compound, space group, method, bulk elastic modulus [GPa]
SrPd2Zn4, P42/mnm, r2SCAN meta-GGA, 89
Zr6NiGa2, P-62m, r2SCAN meta-GGA, 114
La8AsTe4S3, R-3m, r²SCAN+rVV10, 69
SrPdCu, Imma, r2SCAN meta-GGA, 75
Mg2Ni2Al, Immm, r2SCAN meta-GGA, 94
Pd5In3, Pbam, r2SCAN meta-GGA, 144
Y3Ni2Sn4, C2/m, r2SCAN meta-GGA, 83
LaPt2SnSi, P4/nmm, r2SCAN meta-GGA, 132